dissociation of adsorbed cyclo[C(CHCH$_{3}$)CHCHCHCH] into cyclo[C(CHCH$_{2}$)CHCHCHCH]* and H* on Ir(111) / RPBE//rev-vdW-DF2 (remark: not checked against measurements) / reaction energy (each species adsorbed separately) 0.09 eV
the reaction HCO* → CO* + H* on Mo(110) / optB88-vdW//rev-vdW-DF2 (remark: not checked against measurements) / reaction energy (each species adsorbed separately) -0.10 eV
Ta(HBr)(NH)Br$_{3}$* decomposition to Ta(NH)Br$_{3}$* and HBr* over the N-terminated (10$\bar{1}$1) facet of epsilon-TaN / r2SCAN+rVV10//rev-vdW-DF2 (remark: this method puts whole depositions too far uphill) / reaction energy (each species adsorbed separately) -0.98 eV
reaction SiFCH$_{3}$* → CH$_{3}$* + SiF* on Si-terminated MnP-type RhSi(011) (axes b < a < c) / r2SCAN+rVV10//rev-vdW-DF2 (remark: not checked against measurements) / reaction energy (each species adsorbed separately) 0.17 eV
the reaction CH2N* → HCN* + H* on Mo/Si-terminated tetragonal MoSi2(110) / rev-vdW-DF2 (remark: not checked against measurements) / reaction energy (each species adsorbed separately) 0.31 eV
Ru(0001) (clean surface), reaction Hf(MeCp)2Me(OMe) → Hf(MeCp)2(OMe)* + Me* (Hf(MeCp)2Me(OMe) = methoxo(methyl)bis(methylcyclopentadienyl)hafnium) at a full inhibitor layer of 3-hexyne (bound by hexyne → C6H9* + ½ H2; 3.2 per nm²), in-plane cell area 1.57 nm² / rev-vdW-DF2//r2SCAN+rVV10 (remark: not checked against measurements; a product has no bond to the surface, and might desorb) / reaction energy (from the separated reactants to the adsorbed products) 0.47 eV
the reaction CHCHO* → HCO* + CH* on Co(0001) / r2SCAN+rVV10//rev-vdW-DF2 (remark: not checked against measurements) / reaction energy (each species adsorbed separately) 0.85 eV
surface reaction W(CH$_{3}$)* + H* → W* + CH$_{4}$* on the Si-terminated tetragonal WSi$_{2}$(112) surface / rev-vdW-DF2 (remark: this method puts whole depositions too far uphill) / reaction energy (each species adsorbed separately) 0.89 eV
a-HfO$_{2}$ (6.7 OH/nm²), reaction SiMe2(NMe2)2 → SiMe2(NMe2)* + NMe2* (SiMe2(NMe2)2 = bis(dimethylamino)dimethylsilane), in-plane cell area 1.19 nm² / ωB97M-V//r2SCAN+rVV10 (remark: not checked against measurements; one patch of a glass that a learned potential made; other bonds change too) / reaction energy (from the separated reactants to the adsorbed products, with the surface annealed) -0.84 eV
hydrogen-passivated Ge(100)-2×1 surface with one hydrogen atom on each dimer atom, etch step (*Ge)GeF3 + HCl(g) → *GeH + GeClF3(g) (HCl breaking the last Ge-Ge back bond; once the site has reacted with 2 HF), A$_{cell}$ = 1.28 nm² / HSE06-D3(BJ)//r2SCAN+rVV10 with a ωB97M-V cluster correction (remark: not checked against measurements; may include the relief of strain in an etched pit; other bonds change too) / reaction energy (from the separated reactants to the separated products) 1.43 eV / reaction energy (from the separated reactants to the adsorbed products, before desorption) 1.01 eV
SiBr$_{2}$CH$_{3}$(ads) → CH$_{3}$(ads) + SiBr$_{2}$(ads) on NbSi$_{2}$(10$\bar{1}$2) with Si termination / RPBE//rev-vdW-DF2 (remark: not checked against measurements) / reaction energy (each species adsorbed separately) 0.06 eV
Mo(HBr)(NH)Br$_{2}$* dissociation to Mo(NH)Br$_{2}$* + HBr* on β-Mo$_{2}$N(001) (Mo/N termination) / optB88-vdW//rev-vdW-DF2 (remark: this method puts whole depositions too far uphill) / reaction energy (each species adsorbed separately) -0.16 eV
dissociation of adsorbed CH$_{3}$CH$_{2}$OH into adsorbed CH$_{3}$CH$_{2}$O and H on CO-precovered Rh(111) (9.9 CO per nm²), slab cell with a surface area of 1.01 nm² / RPBE//rev-vdW-DF2 (remark: not checked against measurements) / reaction energy (each species adsorbed separately) 0.76 eV
C5H6(a) → C5H5(a) + H(a) on CoSi$_{2}$(110) (Co/Si-terminated) / optB88-vdW//rev-vdW-DF2 (remark: not checked against measurements) / reaction energy (each species adsorbed separately) 0.21 eV
methyl-functionalized amorphous SiO$_{2}$ (model of SiOCH) with 2.8 Si-CH$_{3}$/nm² and 1.4 OH/nm², reaction Ru(chd)(CO)3 → Ru(chd)(CO)2* + CO (Ru(chd)(CO)3 = tricarbonyl(1,3-cyclohexadiene)ruthenium), in-plane cell area 1.45 nm² / HSE06-D3(BJ)//r2SCAN+rVV10 (remark: not checked against measurements; one patch of a glass that a learned potential made; the slab may have a lower form) / reaction energy (from the separated reactants to the adsorbed products) 0.54 eV / reaction energy (from the separated reactants to the separated products) 0.91 eV / desorption energy of the gaseous product 0.37 eV
reaction star-C4* → CCC* + C* on Al-terminated γ-TiAl(110), star-C4: three bare carbon atoms around a fourth / rev-vdW-DF2 (remark: not checked against measurements) / reaction energy (each species adsorbed separately) -0.39 eV
SiHBr$_{3}$(ads) → SiBr$_{3}$(ads) + H(ads) on TiSi(210) (Si termination, b < c < a setting) / optB88-vdW//rev-vdW-DF2 (remark: not checked against measurements) / reaction energy (each species adsorbed separately) -0.43 eV
CHNH$_{2}$* → NH$_{2}$* + CH* on Ni/Si-terminated NiSi(111) / rev-vdW-DF2 (remark: not checked against measurements) / reaction energy (each species adsorbed separately) -0.51 eV
2×1-reconstructed Si(001) with rebonded SB steps, otherwise Cl-terminated, reaction Cl* + H* → HCl(g) (recombinative desorption) at two neighbouring rebonded atoms at a step's foot (Ge-Cl and Ge-H), in-plane supercell area 4.73 nm² / r2SCAN+rVV10 (remark: not checked against measurements; a state with two lone dangling bonds may have a lower, spin-polarized form) / reaction energy (to the separated products) 2.31 eV / reaction energy (to the adsorbed products, before desorption) 1.88 eV / desorption energy of the gaseous product 0.43 eV
cyclo[CCH$_{2}$CHCHCHCHCHCH]* → cyclo[CCHCHCHCHCHCHCH]* + H* on Al-terminated θ-CuAl$_{2}$(001) / RPBE//rev-vdW-DF2 (remark: not checked against measurements) / reaction energy (each species adsorbed separately) 0.21 eV
SiCl$_{2}$SiCl$_{3}$(ads) → SiCl$_{3}$(ads) + SiCl$_{2}$(ads) on Mo$_{3}$Si(110) with Si termination / rev-vdW-DF2 (remark: not checked against measurements) / reaction energy (each species adsorbed separately) -0.58 eV
Al(CH$_{3}$)Cl$_{2}$(ads) → Al(CH$_{3}$)Cl(ads) + Cl(ads) on NiAl(110) with mixed Al/Ni termination / r2SCAN+rVV10//rev-vdW-DF2 (remark: this method puts whole depositions too far uphill) / reaction energy (each species adsorbed separately) 0.16 eV
OH-covered wurtzite ZnO(0001) with 5.6 bridging OH groups per nm², reaction O-ZnEt* → O-ZnH* + CH2=CH2 (β-hydride elimination; following O-H* + ZnEt2 → O-ZnEt* + C2H6; the grafted Zn is bonded to one O and one OH of the surface), in-plane supercell area 1.08 nm² / ωB97M-V//r2SCAN+rVV10 (remark: not checked against measurements; the polar slab has an unscreened field) / reaction energy (to the separated products) 1.44 eV / reaction energy (to the separated products, at the best site found) 1.18 eV / reaction energy (to the adsorbed products, before desorption) 1.05 eV / desorption energy of the gaseous product 0.39 eV
H-covered GaN(0001), with one Al atom in the nearest like top site that isn't bonded to the site, reaction H* + H* → H2(g) (recombinative desorption) at two neighbouring top atoms (Ga-H and Ga-H), H adatoms at 0.75 per surface atom, 1.05 nm² cell / rev-vdW-DF2//r2SCAN+rVV10 (remark: not checked against measurements) / reaction energy (to the separated products) 2.21 eV / reaction energy (to the adsorbed products, before desorption) 2.06 eV / desorption energy of the gaseous product 0.15 eV
CNH$_{2}$(ads) → CNH(ads) + H(ads) on CoSi(100) with mixed Co/Si termination / optB88-vdW//rev-vdW-DF2 (remark: not checked against measurements) / reaction energy (each species adsorbed separately) -0.17 eV
CH$_{2}$CCH(ads) → CH$_{2}$CC(ads) + H(ads) on IrAl(110) with mixed Al/Ir termination / rev-vdW-DF2 (remark: not checked against measurements) / reaction energy (each species adsorbed separately) 0.57 eV
the reaction Al(CH3)(Cp)* → Al(CH3)* + (Cp)* on Al/Co-terminated CoAl(110) / RPBE//rev-vdW-DF2 (remark: this method puts whole depositions too far uphill) / reaction energy (each species adsorbed separately) 0.01 eV
Ir(CH$_{2}$CHCH$_{2}$)(CO)$_{2}$* → Ir(CH$_{2}$CHCH$_{2}$)(CO)* + CO* on Si-terminated IrSi(011) (lattice parameters b < a < c) / RPBE//rev-vdW-DF2 (remark: this method puts whole depositions too far uphill) / reaction energy (each species adsorbed separately) -0.30 eV
CHNH$_{2}$(ads) → NH$_{2}$(ads) + CH(ads) on Al$_{3}$Ta(110) with Al termination / rev-vdW-DF2 (remark: not checked against measurements) / reaction energy (each species adsorbed separately) -1.07 eV
hydroxylated m-ZrO$_{2}$($\bar{1}$11) slab carrying 4.5 bridging OH per nm², reaction O-H* + MoCl5 → O-MoCl4* + HCl at a full inhibitor layer of aniline (bound by aniline + OH* → C6H6N* + H2O; 2.3 per nm²), less one molecule per cell,, in-plane cell area 1.33 nm² / HSE06-D3(BJ)//r2SCAN+rVV10 (remark: not checked against measurements) / reaction energy (from the separated reactants to the adsorbed products) -3.35 eV / reaction energy (from the separated reactants to the separated products) -2.78 eV
the reaction CH3* → CH2* + H* on Al-terminated RuAl(100) / optB88-vdW//rev-vdW-DF2 (remark: not checked against measurements) / reaction energy (each species adsorbed separately) 0.70 eV
4H-SiC(0001), with one F on each top Si atom, etch step (*C)3SiF + H(g) → Si-H-C, with the radical bridging the two atoms whose bond has parted (H• breaking the Si-C back bond, from the C side), 0.98 nm² cell / RPBE//r2SCAN+rVV10 (remark: not checked against measurements; on the hexagonally stacked one of this polytype's two terraces) / reaction energy (from the separated reactants to the product) 1.13 eV